Computed values

Calculations on TaSiC2 (P3m1) (ordering with P3m1 symmetry, 12% of pairs unlike) with DFT (PBE) yield a formation energy per atom of -0.05 eV/atom.

With r2SCAN meta-GGA, we obtain for Pb2TiSnO6 (P4mm) (remark: doubtful: it includes the strain energy of another functional's geometry) a formation energy per atom of -2.12 eV/atom.

With PET-MAD-S 1.6 (machine-learned potential), we obtain for AgCu2Sn (P3m1) a formation energy per atom of 0.13 eV/atom.

With PET-OMat-S (machine-learned potential), we obtain for ZrTi2N3 (Cmmm) a formation energy per atom of -1.73 eV/atom.

With DFT (PBE), we obtain for W2Mo2STe7 (Pm) (remark: doubtful: it includes the strain energy of another functional's geometry) a formation energy per atom of -0.20 eV/atom.

With DFT (PBEsol), we obtain for RbNaO (P4/nmm) a formation energy per atom of -0.86 eV/atom.

Calculations on CoNi (P63/mmc) with DFT-LDA (remark: doubtful: it includes the strain energy of another functional's geometry) yield a formation energy per atom of 0.03 eV/atom.

Calculations on a sheet of SnSb2Te4 with DFT (PBEsol) yield a formation energy per atom of -0.14 eV/atom.

With PET-OMAD-S (machine-learned potential), we obtain for InAlN2 (Pna21) a formation energy per atom of -0.75 eV/atom.

With DFT (PBEsol), we obtain for ScGaN2 (P3m1) a formation energy per atom of -1.11 eV/atom.

Calculations on NbReSe3Te (P3m1) with rVV10 yield a formation energy per atom of -0.30 eV/atom.

Calculations on AuFeSe2 (R3m) with MACE-MPA-0 (machine-learned potential) yield a formation energy per atom of 0.01 eV/atom.